First-principles data

crystal	symmetry	case	functional	remark	result	experiment
β-AlGaO3	C2/m, monoclinic	-	DFT-PBEsol	doubtful: it includes the strain energy of another functional's geometry	formation energy -2.53 eV/atom	-
CoCuAl intermetallic	F-43m, cubic	Zn-on-Co substitution, 1 in 8	DFT-PBEsol	-	lattice constant a 5.497 Å; mean distance from the doped site to its 4 nearest neighbours 2.385 Å; change in volume per atom 1.826 %	-
dinickel boride (101) surface	I4/mcm, tetragonal	6.4 Å film	DFT-PBEsol	-	mean distance to the nearest neighbour 2.019 Å; distance between the film's outermost nuclei 5.163 Å; shortest distance between two atoms 1.974 Å	-
FePtNi2 intermetallic	Pmmm, orthorhombic	(110)-oriented surface, 6.2 Å film	DFT (LDA)	-	spin polarisation near the Fermi level -52.04 %; largest spin moment on one atom 2.843 μB	-
MoS2Se2V	P-6m2, hexagonal	neutral Mo on the vanadium site, 24-atom cell	MS2	-	density of states within about 0.4 eV of the Fermi level 0.220 states/eV per atom; spin polarisation near the Fermi level -27.92 %; net spin moment of the cell 2.72 μB; largest spin moment on one atom 0.805 μB	-
GaAlSb2	Cm	Hg substituting for Al, under -1.5% of biaxial strain in the (11-20) plane, 1 in 8	DFT-PBE	doubtful	net spin moment of the cell 0.153 μB; largest spin moment on one atom 0.013 μB	-
full-Heusler GeLiPd2	-	Al-on-Ge substitution, 25% Al	DFT-r2SCAN	-	density of states within about 0.4 eV of the Fermi level 0.427 states/eV per atom	-
L11 PtPd	R-3m	(11-20) surface, 6.9 Å film	DFT-PBEsol	-	mean distance to the nearest neighbour 2.637 Å; distance between the film's outermost nuclei 5.403 Å; shortest distance between two atoms 2.573 Å	-
rock-salt zirconium mononitride (001) surface	Fm-3m, cubic	11.4 Å film	PET-OMat-S (machine-learned potential)	-	surface energy 1.21 J/m2	-
scandium gallium nitride Sc3GaN4	Pm-3m, cubic	-	PET-OMAD-S (machine-learned potential)	-	volume 10.8 Å³/atom	-
calcite-type aluminium orthoborate	R-3c, rhombohedral	Si-on-B substitution, 1 in 8	DFT-r2SCAN	doubtful	largest spin moment on one atom 0.124 μB	-
hexagonal zinc(II) sulfide (11-20) surface	-	3.8 Å film	DFT-PBE	-	ionization energy 6.31 eV	ZnS (phase not stated): ionisation energy = 7.6 eV
nickel (111) surface	Fm-3m, cubic	4.0 Å film	DFT (LDA)	-	work function 5.31 eV	work function = 5.2 eV ((111) face)
cesium strontium bromide (100) surface	Pnma, orthorhombic	12.6 Å film	PBE+D4	-	ionization energy 6.60 eV	-
manganese iron boride MnFeB2	Pmc21, orthorhombic	(010)-oriented surface, 8.1 Å film	DFT-PBEsol	-	work function 4.91 eV	-
molybdenum tungsten oxide MoW2O9	Cmmm, orthorhombic	-	DFT-PBEsol	-	mean distance from Mo to its 6 nearest neighbours 1.897 Å	-